DFT results

WMn₂Sn (Fm-3m), Ti_W center, 25% Ti doping by DFT-PBE -> net spin magnetic moment per cell 1.606 Bohr magnetons, largest single-site spin moment (m_max) 0.272 Bohr magnetons
In5GaN4As2 (P31m), Si substituting for As, 1 in 6 by DFT-HSE06 (remark: doubtful) -> net spin magnetic moment per cell 1 Bohr magnetons
Ga₅AlAs₆ (R3), O_As center (site 4 of 4), 1/12 substitution by DFT-PBEsol (remark: doubtful: the moment doesn't fit the electron count, so bands are partly filled on this k-mesh) -> net spin magnetic moment per cell 0.761 Bohr magnetons, largest single-site spin moment (m_max) 0.144 Bohr magnetons
Y₂Sc₂InN₅ (C2/m), C_N center (next to 2 In, 1 Sc and 3 Y), 1/15 substitution by r2SCAN+D3(BJ) (remark: doubtful) -> net spin magnetic moment per cell 1 Bohr magnetons, largest single-site spin moment (m_max) 0.410 Bohr magnetons
rhombohedral BaTiO3 (R3m), neutral Ti vacancy, 35-atom cell by DFT-PBEsol (remark: doubtful) -> net spin magnetic moment per cell 4 Bohr magnetons
CoNi₂Al₃ (Cmmm), neutral V_Ni center, calculated in a cell of 24 atoms by DFT-PBE (remark: doubtful) -> net spin magnetic moment per cell 0.823 Bohr magnetons
TaNbO5 (P2/m), neutral Ta vacancy, 28-atom cell by DFT-PBEsol (remark: doubtful) -> net spin magnetic moment per cell 2.999 Bohr magnetons, largest single-site spin moment (m_max) 1.231 Bohr magnetons
CsCNS (Pnma), Sb substituting for S, 12.5% Sb by DFT-r2SCAN -> net spin magnetic moment per cell 1 Bohr magnetons
silica (P1), Ga_Si center (site 1 of 4), 1/8 substitution by DFT-r2SCAN -> net spin magnetic moment per cell 1 Bohr magnetons, largest single-site spin moment (m_max) 0.230 Bohr magnetons
magnesium chromite (I4₁/amd), neutral Cr_Mg center, calculated in a cell of 28 atoms by PBE+U -> net spin magnetic moment per cell 4 Bohr magnetons, largest single-site spin moment (m_max) 3.691 Bohr magnetons
In5Sc3N8 (Cmm2), Zn substituting for In (site 3 of 4), 20% Zn by DFT (LDA) (remark: doubtful) -> net spin magnetic moment per cell 0.092 Bohr magnetons, largest single-site spin moment (m_max) 0.022 Bohr magnetons
2H-silicon carbide, neutral V_C center, +1.5% biaxial strain in the (0001) plane, 36-atom supercell by PBE+D4 (remark: doubtful) -> net spin magnetic moment per cell 0.221 Bohr magnetons, largest single-site spin moment (m_max) 0.017 Bohr magnetons
yttrium niobate (P2/c), neutral Hᵢ center, calculated in a cell of 24 atoms by DFT-PBE -> net spin magnetic moment per cell 1 Bohr magnetons
ZrSi₂N₄ (Pm), neutral V_N center (site 8 of 8), calculated in a cell of 28 atoms by DFT-PBE (remark: doubtful) -> net spin magnetic moment per cell 0.500 Bohr magnetons, largest single-site spin moment (m_max) 0.039 Bohr magnetons
GeSi₃O₈ (C2), B_Si center (site 2 of 2), 1/6 substitution by DFT-PBEsol -> net spin magnetic moment per cell 1 Bohr magnetons, largest single-site spin moment (m_max) 0.201 Bohr magnetons
CuAlSnO₄ (Imma), N_O center (2-fold site), 4.17% N doping by HSEsol -> net spin magnetic moment per cell 1.074 Bohr magnetons, largest single-site spin moment (m_max) 0.345 Bohr magnetons